DFT results

GGA-PBEsol gives Ta₃Ir₅ (space group Pbam, #55) a density of states N(E) averaged over approximately E_F ± 0.4 eV of 0.670 states/eV per atom. LDA predicts that a selenium-on-gallium substitution (SeGa) in 3C-gallium phosphide (Se doping level: 6.25%) has a total magnetic moment per cell of 1 Bohr magnetons and a largest atomic spin magnetic moment of 0.169 Bohr magnetons. mBEEF gives a (0001)-oriented Mg₂PdAl surface (space group P6₃/mmc, #194) (film thickness 12.9 Å) (remark: doubtful) a density of states N(E) averaged over approximately E_F ± 0.2 eV of 0.331 states/eV per atom. PET-OMAD-S+D3(BJ) (machine-learned potential) gives an ultrathin sheet of Ca₂In₂S₅ (space group P3̄m1, #164) (layer count 1) a cleavage energy E_cl of 0.4 J/m^2. HISS predicts that a neutral Nb vacancy (site 2 of 3) in Nb5Mo3 (space group P4/mmm) (32-atom cell) has a density of states N(E) averaged over approximately E_F ± 0.4 eV of 0.752 states/eV per atom. evGW@r2SCAN gives Al₄AsPSb₂ (space group C2, #5) a calculated bandgap energy of 1.8 eV. r2SCAN+SOC predicts that a (1 1 0)-oriented In₂GeSTe₂ surface (space group I4mm, #107) (film thickness 11.8 Å) has a work function of 4.2 eV. HSE predicts that a (1 0 0)-oriented Y₂Sc₂CSb₂ surface (space group I4/mmm, #139) (film thickness 6.7 Å) (remark: doubtful: it includes the strain energy of another functional's geometry) has a γ_surf of 1.1 J/m^2. HSE gives a (0 0 1)-oriented indium arsenide surface (space group P4₂/mnm, #136) (film thickness 10.8 Å) a conduction band minimum below the vacuum level of 4.3 eV. When InAs (zincblende, F-43m) is measured, the electron affinity is 4.9 eV (298 K). r2SCAN+D4 gives K4InBr5 (space group I4/m) a directional harmonic mean hole mass ⟨1/m_h*⟩⁻¹ of 0.775 m_e. r2SCAN+rVV10 predicts that a neutral indium vacancy (VIn) (site 1 of 2) in In₂Ga₃P₄Sb (space group P1, #1) (30-atom supercell, elemental reference states) (remark: doubtful) has an E_f of 3.8 eV. HSE gives a (112̄0)-oriented Cr₄AlGeC₂ surface (space group P6̄m2, #187) (film thickness 5.7 Å) a calculated bandgap energy of 0.0 eV. r²SCAN predicts that the (10-10) surface of LaCuGa (space group P-62m) (6.1 Å film) has a density of states N(E) averaged over approximately E_F ± 0.2 eV of 0.820 states/eV per atom. mBEEF gives the (10-10) surface of LiZrSe2 (space group P-3m1) (9.6 Å film) a density of states N(E) averaged over approximately E_F ± 0.2 eV of 0.307 states/eV per atom. GGA-PBEsol gives Ti₃AlCu₁₂ (space group Fmm2, #42) a calculated bandgap energy of 0.0 eV. r²SCAN predicts that a neutral titanium vacancy (Vac_Ti) (site 2 of 2) in Ti₃VC₃ (space group Cmcm, #63) (28-atom simulation cell) has an average outward movement of the atoms coordinating the defect site of 0.056 angstrom and a largest atomic shift in the host crystal of 0.087 angstrom.